When MoCoRh$_5$Al (Pmmm, #47) is calculated with HSEsol, the V/N is 13 Å3/atom.